First-principles data

rev-vdW-DF2 gives solid Mg(C2H12B2N)2(thf) (C2H12B2N has SMILES [BH3-][N+]([BH3-])(C)C) (molecular crystal, s.g. Cc, 2 formula units per primitive cell) (remark: this method missed its lab check on differences between like compounds; probably too high, as the crystal has no thermal expansion or disorder) a ΔS_sub(298 K, 1 bar) of 228 J/(mol K). HSE06-D3(BJ)//r2SCAN+rVV10 predicts that the etch step (*O)SiF3 + HF(g) + MeOH(g) → *OH + CH3OH(g) + SiF4(g) (HF breaking the last Si-O back bond, with MeOH as the proton's relay; once the site has reacted with 2 HF) on α-cristobalite SiO2(101) with 4.9 single silanols per nm² (1.63 nm² cell) (remark: not checked against measurements) has a co-adsorption energy of the two reactant molecules (negative if bound) of -1.19 eV, a reaction energy ΔE_r (free reactants → free products) of -0.01 eV, a ΔE_r for the most favorable site identified (isolated reactants → isolated products) of -0.10 eV, a reaction energy ΔE_r (free reactants to adsorbed products, desorption excluded) of -1.11 eV and a combined desorption energy of the two volatile products of 1.10 eV. DFT-r2SCAN predicts that the As_Si–F_i pair in diamond cubic Si (net spin moment: 0 μB for charge +2, 1 μB for charge +1) (remark: one charge is never the lowest (negative U); the pair isn't bound at some charges; such values missed their lab check) has a ΔE_rel at q = +2, initial geometry q = +1 of 0.17 eV, a Huang–Rhys factor in charge state +2, starting from the geometry of charge state +1 of 6.2, an effective phonon energy ħΩ in charge state +2, along the +2/+1 configuration coordinate of 27 meV, an effective phonon energy ħΩ in charge state +1, along the +2/+1 configuration coordinate of 17 meV and a full width at half maximum of the emission band at 0 K for hole capture at charge +1 of 0.17 eV. DFT-HSE06 predicts that the P21/c monoclinic phase of ZrO2 with Zn dopants on 6.25% of cation sites and Mo co-dopants on 6.25% (fully relaxed, single Zr28Zn2Mo2O64 SQS) has a mean static dielectric constant at fixed strain of 22.0, a lowest principal low-frequency permittivity at constant strain, electronic plus ionic of 17.6, an intermediate principal clamped static permittivity ε^S of 23.4 and a maximum principal value of the clamped static dielectric tensor (constant strain) of 25.0. HSE06 on r2SCAN+rVV10 geometries predicts that Gd-substituted polar orthorhombic ZrO2 with Gd on 12.5% of cation sites and 3.12% of the O sites vacant to compensate it (in-plane cell vectors of the polar phase's (001) plane scaled by +2% biaxial strain, own orientation of lowest energy, one special quasi-random Zr28Gd4O62 cell) (remark: not checked against measurements; a more distorted form of the stress-free polar phase is lower) has a total energy relative to the ferroelectric orthorhombic (Pca2_1) film of -16.8 meV per formula unit. DFT-HSE06 gives Co on Zr's site in monoclinic ZrO2 [P21/c] (charge +2, spin 5/2, about C1 symmetry, nucleus: O with 1 Co at 1.92 Å and 3 Zr at 2.21 to 2.40 Å, 1.92 Å from the atom with the most spin) (remark: a lower, rearranged state exists; the ground state is unsure) an isotropic ¹⁷O HFCC of -4.08 MHz, an axial component of the ¹⁷O hyperfine tensor, (A∥ − A_iso)/2 of 1.86 MHz, a ¹⁷O quadrupole coupling constant of -4.42 MHz, an EFG asymmetry (V_xx − V_yy)/V_zz of 0.40, a spin density integrated over the atom's Voronoi cell of 0.057 electrons and a local s-channel spin population (PAW-sphere projection) of 0.003 electrons. ωB97M-V/SMD//B3LYP-D4 predicts that the conversion of HCl and Zn(OH)(SeH)(H2O)2 to ZnCl(OH)(H2O)2 and SeH2 in an aqueous medium (solutes in molecular (undissociated) form, 1 M in pure water, implicit solvation only) (remark: checked against only a few measurements) has a Gibbs free energy change for the reaction at 25 °C of -42.9 kJ/mol and a change in electronic energy on reaction of -39.7 kJ/mol. ωB97M-V/SMD//B3LYP-D4 with no outer waters gives the aqueous conversion of [RuO2(C2H3O2)(OH)(H2O)] (trigonal bipyramidal, triplet, ligand bound by 1 carboxyl O) to [RuO(C2H3O2)(OH)3(H2O)] (octahedral, singlet, ligand bound by 1 carboxyl O) (balanced by liquid water; ligand, in any protonation state: acetate) (remark: not checked against measurements) a standard free energy change ΔG° at 25 °C of 23.5 kJ/mol. PBE0-D3(BJ) on r2SCAN+rVV10 geometries gives the reaction Ge-O + HBr → Ge-Br + H-O of one molecule with one Ge-O bond in GeO2 in the amorphous state (for one representative 1.75 Å Ge–O bond, attacked Ge coordinated by 4 O, leaving O by 2 Ge, Ge–O–Ge angle 135°) (remark: not checked against measurements; a learned potential made the glass) a reactant complex energy with respect to the isolated molecule and the empty glass of -0.46 eV. r2SCAN+rVV10 predicts that a single Ar atom interacting with a perfect free-standing monolayer of 1H-WSe2 (remark: bonds of the sheet break open; new bonds form within the sheet) has a ΔZPVE at the translocation transition state (free gas as reference) of 0.036 eV. DFT-HSE06 predicts that As on N's site next to Li on Ga's site in wurtzite GaN [P63mc] (charge +1, spin 1/2, about C1 symmetry, nucleus: Li with 3 N at 1.89 to 2.06 Å, 1 As at 2.32 Å and 3 Ga at 2.41 to 2.58 Å, part of the defect, 2.32 Å from the atom with the most spin) (remark: a lower, rearranged state exists) has an a_iso(⁷Li) of 4.95 MHz, an axial component b of the ⁷Li hyperfine tensor (A∥ = A_iso + 2b) of -0.84 MHz, a spin density integrated over the atom's Voronoi cell of 0.006 electrons and an atomic p spin population ρ_p (PAW sphere) of -0.001 electrons. DFT (LDA) gives B4 Zn0.67Mg0.33O with 8.33% S occupancy of the anion site (fully relaxed, single Zn32Mg16O44S4 SQS) (remark: not checked against measurements) a clamped static relative permittivity perpendicular to the c axis of 7.88 and a c-axis static dielectric constant, strain-clamped of 8.92. optB86b-vdW on r2SCAN geometries gives a Sc_Zr center in hexagonal Zr [P6_3/mmc] (remark: not checked against measurements) a solution energy of Sc relative to bulk Sc of -0.15 eV. rev-vdW-DF2 predicts that the saddle-point geometry for N migrating into the stepped Mo(321) surface (end states: most stable surface site and most stable subsurface site down to 2.15 Å, moving atom: the most weakly adsorbed of 6 N per cell (10.8 nm⁻²), others remain adsorbed) (remark: a whole plane shifted sideways, so it may depend on the slab's size) has a N vibrational frequency (lower of two transverse modes, frozen lattice) of 429 cm⁻¹ and a larger of the two nitrogen normal-mode frequencies transverse to the reaction path with the host immobilized of 700 cm⁻¹. transition-state theory on r2SCAN+rVV10 predicts that the etch step NF3(g) → F (on 1 Mg) + NF2 (on 3 Mg and 1 O), with the surface's O-Mg and Mg-O parted (NF3 breaking its N-F bond) on clean MgO(100) surface (A_cell = 1.41 nm²) (remark: not checked against measurements) has a log₁₀[r(1 Torr, 25 °C)/s⁻¹] for reaction from the gas phase (r per free site) of -9.6, a log₁₀[r(1 Torr, 250 °C)/s⁻¹] for reaction from the gas phase (r per free site) of -4.5, a log₁₀[r(1 Torr, 600 °C)/s⁻¹] for reaction from the gas phase (r per free site) of -1.6, a log10 of the forward rate constant (s⁻¹) at 25 °C, starting from the adsorbed reactant of -3.6, a log10 of the forward rate constant (s⁻¹) at 250 °C, starting from the adsorbed reactant of 3.5 and a log10 of the forward rate constant (s⁻¹) at 600 °C, starting from the adsorbed reactant of 7.3. ωB97M-V//r2SCAN+rVV10 predicts that the etch step *InF + F2(g) → *InF-F + F (on 1 P), where F is shared with In (F2 splitting its F-F bond; once the site has reacted with 1 F2) on clean InP(110) (1.47 nm² slab cell) (remark: not checked against measurements; a barrierless path may exist; a higher saddle may lie on the way; a lower path may exist; the saddle covers only a later part of the step) has a barrier height measured from the initial state of the reaction path of 0.13 eV and a saddle-point energy relative to the separated reactants of -5.85 eV.